First-principles data

With GAM, we obtain for D022 WNi3 an elastic constant C13 of 172.6 GPa, an elastic constant C33 of 336.2 GPa, an elastic constant C44 of 176.4 GPa, a VRH Poisson's ratio of 0.291, a longitudinal acoustic velocity (polycrystalline average) of 5.484 km/s and a transverse wave speed cT in a polycrystalline solid of 2.977 km/s.
Calculations on PbGeSeTe (space group R3m) with PBEsol yield an elastic constant C13 of 29.26 GPa, an elastic constant C33 of 56.84 GPa, an elastic constant C44 of 33.11 GPa, a VRH Poisson's ratio of 0.241, a longitudinal acoustic velocity (polycrystalline average) of 3.282 km/s and a transverse wave speed cT in a polycrystalline solid of 1.918 km/s.
Calculations on CoPt4 (space group I4/m, tetragonal) with PBEsol yield an elastic constant C13 of 228.9 GPa, an elastic constant C33 of 352.6 GPa, an elastic constant C44 of 129.1 GPa, a maximum local spin moment of 1.986 Bohr magnetons, a VRH Poisson's ratio of 0.340 and a longitudinal acoustic velocity (polycrystalline average) of 4.517 km/s.
Calculations on ScTeH (space group P-6m2) with LDA yield an elastic constant C13 of 51.18 GPa, an elastic constant C33 of 180.7 GPa, an elastic constant C44 of 84.67 GPa, a VRH Poisson's ratio of 0.189, a longitudinal acoustic velocity (polycrystalline average) of 5.464 km/s and a transverse wave speed cT in a polycrystalline solid of 3.385 km/s.
Calculations on YAgSi (space group P-6m2, hexagonal) with PBEsol yield an elastic constant C13 of 69.84 GPa, an elastic constant C33 of 87.43 GPa, an elastic constant C44 of 62.95 GPa, an unscreened plasma energy averaged over polarisation directions of 4.686 eV, an ωp (basal plane) of 3.934 eV and a Drude ħω_p (c-axis component) of 5.909 eV.
Calculations on CsRhTe2 (space group R-3m, rhombohedral) with PBEsol yield an elastic constant C13 of 27.70 GPa, an elastic constant C33 of 57.59 GPa, an elastic constant C44 of 24.35 GPa, a VRH Poisson's ratio of 0.274, a longitudinal acoustic velocity (polycrystalline average) of 3.391 km/s and a transverse wave speed cT in a polycrystalline solid of 1.893 km/s.
With LDA, we obtain for AsTeCl (space group P63mc, hexagonal) an elastic constant C13 of 20.04 GPa, an elastic constant C33 of 42.40 GPa, an elastic constant C44 of 16.00 GPa and a VRH Poisson's ratio of 0.261.
With PBEsol, we obtain for KHf2N3 (space group P-3m1) an elastic constant C13 of 43.35 GPa, an elastic constant C33 of 253.8 GPa, an elastic constant C44 of 52.85 GPa, a VRH Poisson's ratio of 0.246, a longitudinal acoustic velocity (polycrystalline average) of 5.434 km/s and a transverse wave speed cT in a polycrystalline solid of 3.154 km/s.
With PBEsol, we obtain for LiCa2PSe (space group P4/mmm, tetragonal) an elastic constant C13 of 2.94 GPa, an elastic constant C33 of 90.43 GPa, an elastic constant C44 of 8.30 GPa and a VRH Poisson's ratio of 0.265.
With PBEsol, we obtain for BeZn5S4Te2 (space group P3m1, trigonal) an elastic constant C13 of 38.26 GPa, an elastic constant C33 of 132.4 GPa, an elastic constant C44 of 28.04 GPa, a VRH Poisson's ratio of 0.290, a longitudinal acoustic velocity (polycrystalline average) of 4.878 km/s and a transverse wave speed cT in a polycrystalline solid of 2.654 km/s.
With HSE06, we obtain for CrRh (space group P4/mmm, tetragonal) an elastic constant C13 of 183.5 GPa, an elastic constant C33 of 516.0 GPa, an elastic constant C44 of 194.4 GPa, a VRH Poisson's ratio of 0.253, a longitudinal acoustic velocity (polycrystalline average) of 7.183 km/s and a transverse wave speed cT in a polycrystalline solid of 4.132 km/s.
With HSE06, we obtain for Ir2InPb (space group P4/mmm, tetragonal) an elastic constant C13 of 140.9 GPa, an elastic constant C33 of 258.0 GPa, an elastic constant C44 of 15.06 GPa, a VRH Poisson's ratio of 0.405, a longitudinal acoustic velocity (polycrystalline average) of 3.669 km/s and a transverse wave speed cT in a polycrystalline solid of 1.466 km/s.